DFT results

MACE-MPA-0+D3(BJ) (machine-learned potential) predicts that CdVI4 in C2/m, monoclinic has a volume of 33.9 Å^3/atom. PET-OMat-S (machine-learned potential) predicts that AgAu3Pd3 in P63/m, hexagonal has a volume of 16.8 Å^3/atom. PET-MAD-S 1.6 (machine-learned potential) gives GaTa4Te4S4 in F-43m, cubic a volume of 25.2 Å^3/atom. optB88-vdW gives SnCuSb in P3m1, trigonal a volume of 23.8 Å^3/atom.